First-principles data

ωB97X-D3(BJ) predicts that gaseous Fe(CO)3(py) (name: tricarbonyl(pyridine)iron) has a Hirshfeld atomic charge of Fe of -0.01 e, a Hirshfeld charge q(CO) of each carbonyl ligand of -0.09 e, a HPA charge on the py ligand of 0.28 e, a Hirshfeld spin population on the Fe atom of 1.96, a Hirshfeld spin population on each CO ligand of -0.01 and a Hirshfeld-partitioned spin population on coordinated pyridine of 0.09.